According to DFT (PBEsol), a neutral S vacancy (site 2 of 3) in trigonal Zn4S3Se in P3m1, no. 156 (32-atom cell, from the pure elements) has an E_f of 3.8 eV.
According to SevenNet-l3i5 (machine-learned potential), a neutral Ge antisite on the Si site in orthorhombic GeSiO4 in C2221, no. 20 (24-atom cell, from the pure elements) has an E_f of 3.5 eV.
At the SevenNet-0 (machine-learned potential) level, a neutral B-on-Al antisite (site 3 of 3) in B2Al3P4As in R3m (40-atom cell, from the pure elements) shows an E_f of 0.4 eV.
According to SCAN, a neutral Ge vacancy in trigonal GeSi5 in P3m1, no. 156 (24-atom cell, Ge-rich) (remark: doubtful: it includes the strain energy of another functional's geometry) has an E_f of 3.8 eV.
According to PET-OMAD-S (machine-learned potential), a neutral interstitial Cu atom in rhombohedral GeBiSbS4 in R3m, no. 160 (28-atom cell, from the pure elements) (remark: doubtful: it includes the strain energy of another functional's geometry) has an E_f of -0.2 eV.
According to DFT (PBEsol), a neutral Cd-on-Zn antisite in Cd3Zn2O5 in R-3m (30-atom cell, from the pure elements) has an E_f of 0.6 eV.
According to PBE+D3(BJ), a neutral Sn vacancy (site 4 of 4) in SnC in R3m (32-atom cell, C-rich) (remark: doubtful: it includes the strain energy of another functional's geometry) has an E_f of 5.9 eV.
According to PET-OMat-S (machine-learned potential), a neutral N vacancy in willemite-II silicon nitride (28-atom cell, Si-rich) has an E_f of 2.7 eV.
At the DFT (PBE) level, a neutral In antisite on the P site in cubic AlIn3P4 in P-43m, no. 215 (32-atom cell, from the pure elements) shows an E_f of 3.1 eV.
At the PET-OMAD-S+D3(BJ) (machine-learned potential) level, a neutral Zn interstitial in Zn2SSe in P3m1 (36-atom cell, from the pure elements) shows an E_f of 2.6 eV.
At the DFT (PBE) level, a neutral Ga vacancy in monoclinic GaAlAs2 in P2/m, no. 10 (32-atom cell, from the pure elements) (remark: doubtful: it includes the strain energy of another functional's geometry) shows an E_f of 2.1 eV.
At the PET-MAD-S 1.6 (machine-learned potential) level, a neutral Rb vacancy in KRbSn2O3 in R-3m (28-atom cell, from the pure elements) shows an E_f of 2.5 eV.